Calculated properties

CaIrO3-type NaZnF3, neutral F-site vacancy (V_F) (site 1 of 2), 30-atom cell by PBEsol => largest spin moment on one atom 0.106 μB
(10-10)-oriented MnIr3Al2 surface (space group P-3m1, trigonal), 14.7 Å film by HSE06 => work function 4.66 eV
(010)-oriented AgBi2S3Cl surface (space group P21/m, monoclinic), 4.0 Å film by LDA (remark: doubtful: it includes the strain energy of another functional's geometry) => surface energy 0.52 J/m²
(10-10)-oriented AuRhO2 surface (space group P63/mmc, hexagonal), 10.6 Å film by HISS+SOC => theoretical smallest direct gap 1.586 eV
Y2Pd2Pt4Si (space group C2/m) by PET-MAD-S 1.6 (machine-learned potential) => bulk modulus 152 GPa
Sc3Zr5N8 (space group R-3m), As substituting for N (next to 3 Sc and 3 Zr), 1 in 16 by r2SCAN+rVV10 => density of states within about 0.4 eV of the Fermi level 0.266 states/eV per atom
YPt2Cu2 (space group I4/mmm, tetragonal), neutral Cu self-interstitial (Cu_i), 25-atom cell, from the pure elements by PET-OMAD-S (machine-learned potential) => defect formation energy 0.32 eV
Hf2ZrFe9 (space group R-3m, rhombohedral), neutral Fe-site vacancy (V_Fe) (site 2 of 3), 36-atom cell by PBEsol+DMFT => largest lasting moment of a d shell in the paramagnet 1.094 μB, largest instantaneous moment of a d shell 2.052 μB
(10-10)-oriented V2Fe3Si surface (space group P63/mmc, hexagonal), 4.0 Å film by PBEsol => surface energy 3.14 J/m²
(11-20)-oriented Hf3N surface (space group P6322, hexagonal), 13.8 Å film by optPBE-vdW (remark: doubtful: it includes the strain energy of another functional's geometry) => surface energy 2.63 J/m²
BaAg5Ga2 (space group Immm, orthorhombic) by HSE06 (remark: doubtful: it includes the strain energy of another functional's geometry) => energy of formation -0.14 eV per atom
(100)-oriented In4GaP2As3 surface (space group C2, monoclinic), 18.7 Å film by PBEsol => theoretical band gap 0.79 eV
LaY4Ag (space group P4/mmm), (110) surface, 10.1 Å film by mBEEF => theoretical band gap 0.00 eV
CaMoO3 (space group Pnma, orthorhombic), In incorporated on the Mo sublattice (In_Mo), 1 in 8 by HISS => density of states within about 0.4 eV of the Fermi level 0.156 states/eV per atom
K2Li4AsSb (space group Pmm2) by SG4 => theoretical widest gap near the Fermi level 0.648 eV, theoretical gap between filled and empty levels 0.648 eV
Sr2Ta2O7 (space group C2/m) by PBEsol (remark: without LO-TO splitting) => top optical phonon 874 cm⁻¹